Within r2SCAN+rVV10, a gain peak (mostly the O-H stretch of hydrogen-bonded OH bonded to Si) in the infrared difference spectrum (after less before, reacting groups only, field normal to the surface, 20 cm-1 line width) of the step O-H* + HfCl4 → O-HfCl3* + HCl on (0001) surface of α-quartz SiO<sub>2</sub> bearing 9.7 geminal silanols per nm² (cell area 1.4 nm²) (remark: such values missed their lab check in r2SCAN+rVV10; the product may have lower forms) is found to have a harmonic wavenumber of 3345 cm-1.